DFT results

1. Sc3FeSi3 [C2/m], Hf substituting for Sc (10-fold site), 1 in 18: HSE06 density of states N(E) averaged over approximately EF ± 0.4 eV 0.396 states/eV per atom
2. Ru2B3 [P63/mmc], Al substituting for B (6-fold site), 1 in 24: r2SCAN+D3(BJ) substitutional energy 1.57 eV
3. Hf3Fe [Cmcm, orthorhombic]: vdW-DF2 density of states N(E) averaged over approximately EF ± 0.4 eV 1.179 states/eV per atom
4. TaMoSSe3 [P3m1, trigonal]: optB88-vdW density of states N(E) averaged over approximately EF ± 0.4 eV 0.359 states/eV per atom
5. Cd4HgSe2Te3 [R3m], (010) surface, 4.5 Å film: HSE06 electron affinity (EA) 3.36 eV
6. Fe8Al2Si [C2/m]: HSE06 (remark: doubtful: it includes the strain energy of another functional's geometry) ΔHf -0.01 eV/atom
7. cubic cesium lead bromide: HSE06 lattice parameter a 5.961 angstrom, density ρ 4.545 g/cc, average nearest-neighbour interatomic distance 3.228 angstrom, avg. distance from Cs to its 12 NNs 4.215 angstrom [lab value: a = 5.874 Å (perovskite, high-temperature form); CsPbBr3 (orthorhombic, Pnma): density 4.87 g/cm³ (300 K)]
8. Zr3AlN, (110) film, ~10 Å thick, outermost Al replaced by Zn: HISS vacuum work function 3.19 eV
9. palmierite-type Ba3Nb2O8 [R-3m], Sn substituting for Nb, 1 in 4: LAK (remark: doubtful: it includes the strain energy of another functional's geometry) substitutional energy 6.90 eV
10. CdHgSSe (11-20) [P3m1, trigonal], film thickness 8.5 Å: LDA electron affinity (EA) 4.63 eV
11. Rh3NiGa2 [P-3m1], (11-20) surface, 6.3 Å film: HSE06 (remark: doubtful: it includes the strain energy of another functional's geometry) E_surf 1.84 J m-2
12. CuNiO2 [P6_3/mmc, hexagonal], cobalt on the nickel site (CoNi), sublattice concentration 1/8: r2SCAN lattice parameter a 2.906 angstrom, unit cell dimension c 11.25 angstrom, average bond length at the dopant site (6 nearest neighbors) 1.905 angstrom, volumetric strain based on volume per atom -0.596 %
13. TaV3Te8 [R-3m, rhombohedral]: TM magnetic moment 0.32 μ_B/atom
14. La3Ni3Ge2, (001) film, about 8 Å thick (on the ordered crystal's own axes), with Sc for the outermost La: PBEsol vacuum work function 4.28 eV
15. TaPt2Se5Te [Cm, monoclinic], antimony on the tellurium site (SbTe), sublattice concentration 1/6: MACE-MPA-0 (machine-learned potential) (remark: doubtful: it includes the strain energy of another functional's geometry) substitutional energy 1.00 eV
16. SnAsTe3 [R3m, rhombohedral], sheet, 1L: LDA density of states N(E) averaged over approximately EF ± 0.2 eV 0.524 states/eV per atom
17. CeRu4Sn6 [I-42m, tetragonal]: HSE06 computed minimum direct band gap 0.353 eV
18. ordered In2S1.5Se1.5 [Pm, monoclinic], sheet, 1L: sX-LDA computed bandgap energy 0.96 eV
19. Zr8C3N2 [C2/m, monoclinic], neutral carbon vacancy defect (VC) (site 1 of 2), supercell size: 26 atoms, reference: pure elements: r2SCAN formation energy 2.70 eV
20. chalcopyrite copper indium telluride, tungsten on the indium site (WIn), 10% W doping: PBEsol cell spin magnetic moment 1 Bohr magnetons, highest spin magnetic moment among all atomic sites 0.613 Bohr magnetons
21. Sr2PdAl [R3m, rhombohedral]: r2SCAN+SOC (remark: doubtful: it includes the strain energy of another functional's geometry) ΔHf -0.49 eV/atom
22. TiMnO4 (001) [P2/c, monoclinic], film thickness 9.7 Å: PBEsol+DMFT (remark: not the ground state) largest long-lived d-shell local moment in the paramagnetic state 2.912 Bohr magnetons, maximum short-time (τ = 0) d-shell moment 3.112 Bohr magnetons
23. scandium(III) sulfide [Fddd, orthorhombic], tin on the scandium site (SnSc) (site 2 of 2), sublattice concentration 1/16: HSE06 substitutional energy 5.20 eV
24. Ti4ZnGeC2 [P-6m2, hexagonal]: PET-MAD-S 1.6 (machine-learned potential) lowest zone-center optical phonon frequency (negative if imaginary) 89.91 cm-1
25. ZrGeSSe3 [Cmc21]: rVV10 (remark: without LO-TO splitting) highest optical phonon frequency at Γ 383 cm-1
26. PbGe3STe3 [Cm, monoclinic]: r2SCAN (remark: doubtful: it relaxed to a cell whose proportions differ from the given one's by over 8%) harmonic average of the effective mass of holes over crystal directions 0.292 m_0
27. MnRhP [Pnma], (010) surface, 3.6 Å film: PBEsol magnetic moment 1.09 μ_B/atom
28. Pb2Sn4S3Se3 [P-3m1], (10-10) surface, 10.8 Å film: PBEsol computed minimum direct band gap 0.325 eV
29. AuInTe2 (100) [P2_1, monoclinic], film thickness 13.7 Å: r2SCAN electron affinity (EA) 4.68 eV
30. BaAgVTe3 [P21/m]: WC (remark: doubtful: it includes the strain energy of another functional's geometry) ΔHf -0.69 eV/atom
31. Zr4GaSi, (101) film, ~8 Å thick, indexed on the ordered crystal's axes: optPBE-vdW vacuum work function 3.69 eV
32. NbPtCu4 [F-43m, cubic]: rev-vdW-DF2 (remark: doubtful: the average over energy may be far from the value at the Fermi level itself, and can even change the other way) density of states N(E) averaged over approximately EF ± 0.4 eV 0.494 states/eV per atom